DFT results

At the MACE-MPA-0 (machine-learned potential) level, Ba$_{4}$Ga$_{6}$Al$_{8}$SiGe [I$\bar{4}$2m] shows an incompressibility of 52 GPa.
According to PET-OMat-S (machine-learned potential), Ti2CoIn [C2/m] has an incompressibility of 99 GPa.